Crystal & Symmetry & Functional & Remark & Hole eff. mass (directional harmonic avg.) [m_0] \\
\hline
AlNaRb$_2$F$_6$ & P$\bar{3}$m1 & PBEsol & doubtful & 8.765 \\
ordered AlAs$_{0.2}$Sb$_{0.8}$ & Imm2 & r2SCAN & - & 0.310 \\